First-principles data

PET-MAD-S 1.6+D3(BJ) (machine-learned potential) run on SbBiSeTe2, 2D form, bilayer, 180° twist, Te on top of Te finished: interlayer binding energy Eb of the two sheets = 0.189 J m⁻²
r²SCAN run on AgSn in R-3m finished: mean atomic volume = 21.8 Å^3/atom
mBJ run on Al2LaSbO6 in P4/mmm, superlattice period 1 + 1 (remark: doubtful) finished: effective mass of electrons = 0.77 mₑ
PBE run on tantalum niobium vanadium carbide (TaNbVC2) in R3m finished: density of states within about 0.4 eV of the Fermi energy = 0.425 states/eV per atom
GW (G₀W₀@PBE) run on Na2GaAlO4 in P-3m1 finished: calculated band-gap energy = 2.51 eV
PBEsol run on MoSeTe, 2D form, bilayer, parallel stacking, Se over Te (remark: doubtful) finished: E_vac − E_CBM = 3.51 eV
PET-OMAD-S+D3(BJ) (machine-learned potential) run on W4S4Se3Te in Pm finished: formation energy per atom = -0.72 eV atom⁻¹
MACE-MPA-0 (machine-learned potential) run on Ni7Sn4 intermetallic in P-6m2 finished: mean atomic volume = 14.8 Å^3/atom
PBE+D3 run on B3 AlP finished: effective mass of electrons = 0.32 mₑ
PBEsol run on TiPtSe2Te2 in P3m1, superlattice period 1 + 1 finished: formation energy per atom = -0.64 eV atom⁻¹
PET-OMat-S (machine-learned potential) run on ZrNbHfCN2 in P4/mmm, 1 + 1 superlattice finished: Voigt–Reuss–Hill shear modulus = 146.8 GPa, VRH-averaged elastic modulus E = 368.3 GPa
AM05 run on Ti2MoWCN in Pmm2, superlattice period 2 + 2 (remark: doubtful: it includes the strain energy of another functional's geometry) finished: formation energy per atom = -0.63 eV atom⁻¹